First-principles data

With PW91+U, we obtain for tetragonal LaTiO₂S [P4/mmm] a cell volume per atom of 15.7 Å3/atom.
With PBEsol, we obtain for In2BN3 [Cmc21] a density of 6.898 g cm⁻³, a mean nearest-neighbour (NN) spacing of 1.779 Å, an a-axis lattice constant of 9.727 Å, a lattice parameter b of 5.587 Å, a c of 5.005 Å and an average distance from the B site to its 4 nearest neighbors of 1.611 Å.